Calculated properties

[r2SCAN meta-GGA] V2Ag4O7 [C2/c]: magnetic moment = 0.00 μ_B/atom
[r2SCAN meta-GGA] Al2IrNb3 [P6/mmm]: density ρ = 8.83 g/cc, E_hull (compound itself excluded from the hull) = 155 meV atom⁻¹, E_coh per atom = 6.04 eV/atom, electronic density of states at the Fermi level N(EF) = 0.40 per eV per atom
[r2SCAN meta-GGA] BeAg2GeSe4 [I-4]: cell volume per atom = 23.0 Å^3/atom
[the study of a molecule's splitting in DFT (r2SCAN, on a path from the gas that only a learned potential relaxed)] Mo2OsAs7 [I4/mmm], (112) surface (remark: on (112)): kinetic barrier to dissociative adsorption of H2 gas with the r2SCAN meta-GGA = 0 eV
[r2SCAN, for its lowest face] Ba5Sc2Nb14O23F2 [I4/mmm]: γs = 0.32 J m⁻², workfunction ϕ = 0.90 eV
[r2SCAN+U] TaCr7Al7HgSb8O48 [C2]: density ρ = 6.00 g/cc, E_hull (compound itself excluded from the hull) = 54 meV atom⁻¹
[HSE06 hybrid DFT] K2Zn3Se4 [Ibam]: E_form = -1.04 eV/atom
[r2SCAN+rVV10] InAsSe3 [P2_1/m]: B0 = 36 GPa
[r2SCAN+U] Al2CeLaO6 [R32]: density ρ = 6.58 g/cc, E_hull (compound itself excluded from the hull) = 0 meV atom⁻¹
[r2SCAN meta-GGA] Cu3S2 [Ia-3]: B0 = 93 GPa
[r2SCAN meta-GGA] Cd4PdMg5Si10P20 [I-4]: cell volume per atom = 20.7 Å^3/atom
[r2SCAN meta-GGA] Hf3In2N2 [P-3m1]: cell volume per atom = 16.2 Å^3/atom
[r2SCAN meta-GGA] InAuPdHf [F-43m]: density ρ = 13.55 g/cc, E_hull (compound itself excluded from the hull) = 68 meV atom⁻¹, E_coh per atom = 4.66 eV/atom, electronic density of states at the Fermi level N(EF) = 0.39 per eV per atom
[r2SCAN+rVV10] CdAg2SiTe3Se [Cm]: cell volume per atom = 29.4 Å^3/atom
[r2SCAN+rVV10] BaB2O4 [Pbcn]: density ρ = 3.83 g/cc, E_hull (compound itself excluded from the hull) = 35 meV atom⁻¹, E_coh per atom = 6.66 eV/atom [measured: BaB2O4 (β, R3c): density = 3.85 g/cm³ (298 K)]
[HSE06+D3] CsCuTe [P4/nmm]: cell volume per atom = 29.1 Å^3/atom
[r2SCAN meta-GGA] Mn3Ta3N [I4_1md]: cell volume per atom = 13.7 Å^3/atom
[r2SCAN+rVV10] MoTa3S6 [P6_3/mcm], (0001) face: γ_surf = 1.15 J m⁻²
[HSE06 hybrid DFT] ScCoLuSbI2 [R3m]: computed direct band gap = 1.53 eV, computed band-gap energy (incl. SOC) = 1.18 eV
[r2SCAN meta-GGA] Rb2TeO4 [C2/m]: B0 = 28 GPa
[r2SCAN meta-GGA] Y2NaOF5 [I-4m2], (001) face: γ_surf = 0.60 J m⁻²
[derived from HSE06, and from the study of doping limits (r2SCAN+rVV10, against HSE06's band edges)] GaKSb4Si2Se12 [P-42c]: energy difference between the n-type and p-type doping limits = 0.46 eV
[r2SCAN+rVV10] ThLaCsGeS2 [P3m1]: G = 29 GPa, elastic modulus = 72 GPa
[r2SCAN+rVV10] ScCdLiS3 [R-3m]: magnetic moment = 0.00 μ_B/atom